compound, system, method, remark, E_mix (reference: HfZrP2Cl2 and HfZrP2I2 sheets of the same type) [meV/atom]
ordered Hf0.5Zr0.5PI0.25Cl0.75, free-standing 2D crystal, WC, doubtful: it includes the strain energy of another functional's geometry, 0.698